Simulation summary

Crystal	Symmetry	Method	Bulk modulus [GPa]
Ti3Ni3BeSi2	P-62m	r2SCAN	179
HfSnS3	Pnma, no. 62	r2SCAN	23